Task: estimate the HISS result for YRhIn2 in Cmcm, orthorhombic (remark: doubtful).
Answer: density of electronic states g(E) within roughly 0.2 eV on either side of the Fermi level 0.419 states/eV per atom

Task: estimate the HSE result for Cs2KZrOH5 in I4mm.
Answer: computed minimum direct band gap 3.747 eV

Q: What does GGA-PBEsol give for AgAuIn2 in Amm2 (on the lattice of AgZnIn2)?
A: The computed band gap Eg is 0.00 eV.

Q: What does r²SCAN give for V2GaC in R-3m, rhombohedral?
A: The volumetric mass density is 6.398 g/cm3, the mean nearest-neighbor separation is 2.185 Å, the cell length a is 2.921 Å, the cell length c is 19.35 Å and the minimum Ga–neighbor distance d_min is 2.724 Å.
Experiment gives V2GaC (P63/mmc) a density of 6.39 g/cm³ (theoretical density from lattice parameters).

Q: What does rMGGAC give for CuPN2 in I-42d (-2.4% uniaxial strain along [001])?
A: The computed band gap Eg is 1.88 eV.

Task: estimate the r²SCAN result for CdBeZn2O4 in I-42m.
Answer: conduction-band effective mass 0.25 m₀

Q: What does HISS+SOC give for KSnH in P21/m, monoclinic?
A: The computed minimum direct band gap is 0.987 eV and the harmonic mean of the directional hole effective masses is 0.409 m₀.

Task: estimate the GGA-PBEsol result for RhCd in P213, cubic.
Answer: density of electronic states g(E) within roughly 0.2 eV on either side of the Fermi level 0.965 states/eV per atom

Q: What does HSE give for TaTiMo3 in I4mm?
A: The E_form is -0.13 eV/atom.

Task: estimate the GGA-PBEsol result for In7As2Sb5 in R3m, rhombohedral.
Answer: E_form -0.09 eV/atom

Task: estimate the SCAN+rVV10 result for Rh2B3 in P63/mmc, hexagonal.
Answer: mean atomic volume 9.6 Å^3/atom

Q: What does r2SCAN+D3(BJ) give for WMoS3Te in P3m1, trigonal?
A: The cell length a is 3.255 Å, the cell length c is 12.78 Å, the volumetric mass density is 7.134 g/cm3 and the mean nearest-neighbor separation is 2.463 Å.